DFT-PBEsol run on Mg at the bcc W Σ5 (210)[001] symmetric tilt GB, one solute atom per 0.90 nm² (remark: only its sign in r2SCAN was checked against measurements) finished: solute-induced change in the work of separation per solute atom in the Rice-Wang model, lowest-energy site on either fracture surface (negative = embrittling) = -2.21 eV